DFT results

HfZrTiN₃ (space group P3m1, No. 156), neutral zirconium-on-titanium antisite defect (ZrTi), pure-element reservoirs, 24-atom supercell / GGA-PBEsol / defect formation energy: 0.06 eV
In₂AlGaO₆ (space group R3, No. 146) / HSE / calculated band gap: 3.75 eV
wurtzite MgTe (space group P6₃mc, No. 186), (10-10) surface, film thickness 16.0 Å / PW91 / electron affinity: 3.48 eV
Nb₂Mo₂Se₅Te₃ (space group Pm, No. 6), neutral selenium vacancy (VSe) (site 5 of 5), supercell of 24 atoms / PBE+D3(BJ) / mean outward shift of the defect site's first shell of neighbours: 0.164 Å / largest shift of a host atom: 0.213 Å